According to r2SCAN+rVV10, a surface Ru atom (bonded to O and 9 Ru, and to C of the adsorbate; 1.1 Å below the adsorbate-free surface's top heavy atom; one of 2 alike) beside intact adsorbed 3-hexyne on Ru(0001), with a quarter layer of O in hcp hollows (2×2) (coverage 0.99 per nm²) has a bond length Ru-O of 2.04 Å, a shortest bond length Ru-Ru of 2.60 Å, a longest bond length Ru-Ru of 2.82 Å and a bond length Ru-C (to the adsorbate) of 2.06 Å.